Calculated properties

1. Mo$_5$V$_3$ (P4/mmm), at 16 GPa: DFT-r2SCAN average volume per atom 13.8 A^3/atom
2. OS$_3$Zn$_4$ (P6$_3$mc): DFT-r2SCAN highest Gamma-point phonon wavenumber of the calculated cell 454.8 cm^-1, alloy formation enthalpy from the P63mc parent compounds ZnO and ZnS 50.87 meV atom⁻¹
3. Cd5SSeTe3 (R3m), -1.6% uniaxial strain along [0001]: DFT-HSE06 average transverse strain 0.475 %
4. Cu$_2$GeS$_2$SeTeZn (Cm): PET-MAD-S 1.6 (machine-learned potential) ΔE$_f$ -0.43 eV/atom
5. CdO (F-43m): DFT-HSE06 calculated E$_{gap}$ 1.00 eV; vs experiment: CdO (Fm-3m): optical gap 2.1 eV (mostly optical gaps, may exceed electronic gap)
6. AgInS$_3$Zn (Cm): vdW-DF3-opt1 ΔE$_f$ -0.62 eV/atom
7. I$_4$InNaRb$_2$ (P2/m): DFT-PBEsol G$_{VRH}$ 6.10 GPa, Young's modulus (Voigt–Reuss–Hill average) 15.98 GPa, ν (Hill average) 0.310, longitudinal wave speed c$_L$ in a polycrystal 2.351 km s⁻¹, v$_t$ (polycrystal) 1.234 km s⁻¹
8. MnSeF (P3m1): DFT-HSE06 net magnetization 1.33 μB/atom
9. MgSn$_8$ (I4/mmm): PBEsol+D3(BJ) average volume per atom 24.6 A^3/atom
10. Ti2Si2O7 (C2/m): TM net magnetization 0.18 μB/atom
11. BeC$_4$HgN$_4$S$_4$ (I$\bar{4}$): DD-r²SCANH calculated E$_{gap}$ 4.89 eV
12. F$_6$FrOs (R$\bar{3}$m), +1% biaxial strain in the (10-10) plane: DFT-HSE06 net magnetization 0.38 μB/atom
13. BGaNP (Pmc2$_1$), -3.6% uniaxial strain along [100], other dimensions held: evGW0@r²SCAN calculated E$_{gap}$ 1.39 eV
14. Sn4TiS4Se6 (P3m1): HSE06+D3(BJ) average volume per atom 22.7 A^3/atom
15. CSiY$_3$ (Pm$\bar{3}$m): DFT-r2SCAN calculated E$_{gap}$ 0.00 eV
16. IrLu (P6$_3$/mmc): DFT-HSE06 density of states N(E) averaged over approximately E$_F$ ± 0.2 eV 0.503 states/eV per atom, avg. Fermi velocity v$_F$ 3.607 10⁵ m/s